Computed values

crystal, case, method, remark, calculated mean energy of the minority-spin Sb p level in the gap (above the valence band edge) [eV], calculated bottom of the minority-spin Sb p level in the gap (above the valence band edge) [eV], calculated top of the minority-spin Sb p level in the gap (above the valence band edge) [eV], filling of the minority-spin Sb p level in the gap [%], share on Sb of the minority-spin Sb p level in the gap [%]
P63mc 4H-SiC with 6.25% Sb occupancy of the C sublattice (3.0×10²¹ cm⁻³), "dopants: neutral and periodic, site: hexagonal, neighbors: 4 Si, lattice: undoped r2SCAN, site symmetry: 3m, SOC: off", TASK on r2SCAN geometries, "not checked against measurements; another form is close in energy, and other methods may prefer it; the valence band edge is ill-defined", 1.43, 1.10, 1.98, 97, 43